{"formula": "variant 2 of the Ru (10-13) GB", "xc": "LDA (CP2K, unrelaxed, basis: double-ζ polarised, mesh ang: 28, transmission mesh ang: 130)", "specific resistance [fΩ m²]": 0.511}